First-principles data

Compound & Symmetry & Theory & Result \\
\hline
Fe3VZr2 & P63/mmc & r2SCAN meta-GGA & volume 15.4 Å³/atom \\
Au3Sb4Sr2Zn & P-4m2 & r2SCAN+rVV10 & electrons per atom (filled shells, Au 5d) 9.7; band centre from the Fermi level (filled shells, Au 5d) -5.24 eV; electrons per atom (filled shells, Zn 3d) 10; band centre from the Fermi level (filled shells, Zn 3d) -7.99 eV; electrons per atom (filled shells, Sb 5s) 1.8; band centre from the Fermi level (filled shells, Sb 5s) -9.82 eV \\
Ge3Li2Sm2 & Cmcm & r2SCAN meta-GGA & absorption of a small sphere in water (400 to 700 nm) 12 μm²/μm³; absorption of a small sphere in water (700 to 1350 nm) 5.8 μm²/μm³ \\
Ba8AsP3I4 & R-3m & r2SCAN+rVV10 & mean Bader charge (Ba) 1.36 e; mean Bader charge (As) -1.87 e; mean Bader charge (P) -1.90 e; mean Bader charge (I) -0.82 e \\
ordered Zr2.5Ti0.5Pd2 & P4/mmm & r2SCAN meta-GGA & electrons per atom (filled shells, Zr 4d) 3.0; band centre from the Fermi level (filled shells, Zr 4d) -2.02 eV; electrons per atom (filled shells, Ti 3d) 2.8; band centre from the Fermi level (filled shells, Ti 3d) -0.96 eV; electrons per atom (filled shells, Pd 4d) 9.2; band centre from the Fermi level (filled shells, Pd 4d) -3.76 eV \\
GeMnPt5 & P4/mmm & r2SCAN meta-GGA & site moments (Mn) 4.10 μB; site moments (Ge) -0.04 μB \\
K4La3PrS8 & R-3m & r2SCAN+rVV10 & electron density of states mass 0.99 m_e; effective density of conduction states at 300 K 2.5e+19 per cm³; distance to the next conduction band 0.02 eV; hole mass 1.5 m_e; hole density of states mass 2.5 m_e; effective density of valence states at 300 K 1e+20 per cm³ \\
K2O4PtRb & I-4m2 & r2SCAN meta-GGA & hole mass (in the ab plane) 4.2 m_e; hole mass (along c) 16 m_e \\